Calculated properties

When an unsupported (010) thin film of β-phase (C2/m) Ga$_2$O$_3$ with a thickness of 7 cation layers (indexed on a 12.2 × 3.0 × 5.8 Å cell, bare) is calculated with PBEsol on r2SCAN+rVV10 geometries (remark: not checked against measurements), the surface energy (mean of both faces) is 1.37 J/m2, the energy relative to the bulk β (C2/m) phase is 422.2 meV per cation and the magnitude of the difference between its faces' vacuum levels is 0.00 eV.
We ran PBEsol on r2SCAN+rVV10 geometries on a free-standing (010) film of 6 cation layers cut from antipolar orthorhombic (Pbca) Hf0.5Zr0.5O2 (indexed on a 10.0 × 5.2 × 5.1 Å cell, Hf and Zr in alternate planes, bare) (remark: not checked against measurements; it may have no barrier to the lower form; only metastable) and found that its surface energy (mean of both faces) is 1.70 J/m2, its energy relative to the bulk monoclinic (P21/c) phase is 489.0 meV per cation and its magnitude of the difference between its faces' vacuum levels is 0.81 eV.
When a free-standing (101) film of 2 cation layers cut from rutile (P42/mnm) SnO2 (bare) is calculated with PBEsol on r2SCAN+rVV10 geometries (remark: not checked against measurements), the surface energy (mean of both faces) is 1.45 J/m2, the energy relative to the bulk rutile (P42/mnm) phase is 1225.8 meV per cation and the magnitude of the difference between its faces' vacuum levels is 0.00 eV.
We ran r2SCAN+rVV10 on an unsupported 6-cation-layer ZrO$_2$ (100) slab cleaved from the antipolar Pbca phase (indexed on a 10.1 × 5.3 × 5.1 Å cell, at +1.5% biaxial strain, bare) (remark: not checked against measurements; it may have no barrier to the lower form; only metastable) and found that its surface energy (mean of both faces, relative to the equally strained crystal) is 2.02 J/m2, its energy relative to the bulk monoclinic (P21/c) phase without strain is 619.6 meV per cation, its energy above the lowest structure found for this film is 35 meV per cation and its magnitude of the difference between its faces' vacuum levels is 0.00 eV.
We ran LDA on r2SCAN+rVV10 geometries on a vacuum-separated HfO$_2$ (100) slab containing 8 cation planes and constructed from the tetragonal structure (space group P42/nmc) (indexed on a 3.6 × 3.6 × 5.2 Å cell, with 1 × (O replaced by NH) on each face per 37 Å² cell) (remark: not checked against measurements; it may have no barrier to the lower form; only metastable) and found that its surface energy (mean of both faces, relative to the crystal and free NH3 and H2O at 0 K) is 2.19 J/m2.
We ran r2SCAN+rVV10 on rescaled PBEsol geometries on the (7 11 9) facet of TiN in Fm$\bar{3}$m (unreconstructed, vicinal to N-ended (111), lowest-energy edge termination in PBEsol at midway chemical potentials, whose least coordinated atom is N with 3 neighbours, with 1 fewer N atom per period than the crystal and its terraces would have) (remark: not checked against measurements; a single point with large forces left, so relaxing it would change the energy) and found that its surface energy (chemical potentials midway between the pure elements' limits) is 3.19 J/m2.
We ran r2SCAN on r2SCAN+rVV10 geometries on free-standing GaN(110) film, zinc blende (F-43m), 10 cation layers (indexed on a 4.5 × 4.5 × 4.5 Å cell, 2×2 cell, with 3 H2O taken up on each face per 57 Å² cell) (remark: the same calculation in r2SCAN+rVV10 missed its lab check) and found that its surface energy (mean of both faces, relative to the crystal and free H2O at 0 K) is -0.04 J/m2 and its energy change from the bare film (per H2O taken up, negative if favorable) is -2.465 eV.